First-principles data

Crystal & Space group & Case & Functional & Result \\
\hline
AlN & - & complex formed by a beryllium-on-aluminum substitution and a boron-on-aluminum substitution, charge 0, spin 1/2, about C1 symmetry, nucleus: Al with 4 N at 1.87 to 1.95 Å, 1.95 Å from the atom with the most spin & r2SCAN on HSE06 geometries & aluminum-27 nuclear quadrupole coupling eQV_zz/h 5.17 MHz; Voronoi spin population of the atom -0.003 electrons \\
alpha-Al2O3 & R-3c & N on O's site next to Zn on Al's site, charge 0, spin 1, about C1 symmetry, nucleus: Al with 5 O at 1.84 to 1.97 Å and 1 N at 1.90 Å, 1.9 Å from the atom with the most spin & DFT-HSE06 & aluminum-27 nuclear quadrupole coupling eQV_zz/h -4.46 MHz; EFG asymmetry parameter η 0.35; Voronoi spin population of the atom -0.004 electrons; s-projected spin magnetization within the atom's PAW sphere -0.005 electrons; spin-up minus spin-down p occupation in the atom's PAW sphere -0.007 electrons; d-projected spin magnetization within the atom's PAW sphere 0.001 electrons \\